First-principles data

According to r2SCAN+rVV10, the reaction NH2* + HexSH → C6H13S* + NH3 (HexSH = hexanethiol) on a-Si3N4 with 4.3 NH2/nm² and 4.3 NH/nm² (supercell area of 1.16 nm²) (remark: one patch of a glass that a learned potential made; the slab has a lower form) has a d_TS(H–N) of the bond formed in the reaction of 1.02 Å, a d_TS(Si–S) of the bond formed in the reaction of 2.83 Å, a d_TS(S–H) of the bond cleaved in the reaction of 2.35 Å, a d_TS(Si–N) of the bond cleaved in the reaction of 1.86 Å, a lower bound on the imaginary frequency of the transition state of 125 1/cm and a zero-point correction to the TS energy referenced to the separated reactants of 0.11 eV.
According to r2SCAN+rVV10, the reaction Hf(OiPr)4 → C12H27HfO4* + H* (by C-H scission, with the H going to the surface's N; Hf(OiPr)4 = tetraisopropoxohafnium) on clean (100) surface of TiN (supercell area of 1.78 nm²) has a d_TS(H–N) of the bond formed in the reaction of 1.22 Å, a d_TS(C–H) of the bond cleaved in the reaction of 1.55 Å and a lower bound on the imaginary frequency of the transition state of 1058 1/cm.
According to r2SCAN+rVV10, the reaction Mo(NtBu)2(NMe2)* + H2 → MoH(NtBu)2* + HNMe2 on methylated amorphous SiO2 (a model of SiOCH), with 2.8 Si-CH3 and 1.4 OH per nm², carrying the product of O-H* + Mo(NtBu)2(NMe2)2 → O-Mo(NtBu)2(NMe2)* + HNMe2 (supercell area of 1.45 nm²) (remark: one patch of a glass that a learned potential made; the reference surface relaxed to a lower form; the slab may have a lower form) has a d_TS(H–N) of the bond formed in the reaction of 1.52 Å, a d_TS(Mo–H) of the bond formed in the reaction of 1.94 Å, a H-H separation in the transition state, bond broken in the reaction of 0.90 Å, a d_TS(Mo–N) of the bond cleaved in the reaction of 2.12 Å, a lower bound on the imaginary frequency of the transition state of 917 1/cm and a zero-point correction to the TS energy referenced to the separated reactants of 0.11 eV.
According to r2SCAN+rVV10, the reaction O-H* + Ga(NMe2)3 → O-Ga(NMe2)2* + HNMe2 (first ligand exchange) on hydroxylated wurtzite ZnO(0001), OH_br density = 5.6 nm⁻² (br = bridging) (surface supercell of 1.08 nm²) (remark: the polar slab has an unscreened field) has a d(H–N) at the TS (bond formed) of 1.76 Å, a d(Ga–O) at the TS (bond formed) of 1.86 Å, a TS bond length of the O–H bond that is cleaved of 0.99 Å, a TS bond length of the Ga–N bond that is cleaved of 2.64 Å and a lower bound on the imaginary frequency of the transition state of 87 1/cm.
According to r2SCAN+rVV10, the reaction NH2* + BuSH → SBu* + NH3 (BuSH = butanethiol) on aminated (001) facet of monoclinic HfO2 with bridge sites occupied by NH2 at 3.8 groups/nm² and OH at 3.8 groups/nm² (supercell area of 1.06 nm²) (remark: the slab has a lower form) has a d_TS(H–N) of the bond formed in the reaction of 1.38 Å, a d_TS(Hf–S) of the bond formed in the reaction of 2.83 Å, a d_TS(S–H) of the bond cleaved in the reaction of 1.60 Å, a Hf-N interatomic distance at the TS geometry (shorter of two bonds broken in the reaction) of 2.36 Å, a hafnium–nitrogen distance in the transition state for the longer of the two such bonds broken in the reaction of 2.46 Å and a lower bound on the imaginary frequency of the transition state of 817 1/cm.
At the r2SCAN+rVV10 level, the reaction C6H6N* + H2O → aniline + OH* at a full inhibitor layer of aniline (bound by aniline + OH* → C6H6N* + H2O; 4.5 per nm²) on a-Al2O3 with an OH site density of 7.2 sites/nm² (supercell area of 1.11 nm²) (remark: one patch of a glass that a learned potential made; the slab has a lower form) shows a d_TS(H–N) of the bond formed in the reaction of 1.37 Å, a d_TS(O–Al) of the bond formed in the reaction of 2.08 Å, a d_TS(O–H) of the bond cleaved in the reaction of 1.14 Å, a d_TS(N–Al) of the bond cleaved in the reaction of 2.01 Å, a lower bound on the imaginary frequency of the transition state of 831 1/cm and a zero-point correction to the TS energy referenced to the separated reactants of 0.01 eV.